Calculated properties

W₅Mo₂ (Fmmm, #69), uniaxial [010] strain of +3.6%; vdW-DF2; DOS within ~0.2 eV of E_F: 0.566 states/eV per atom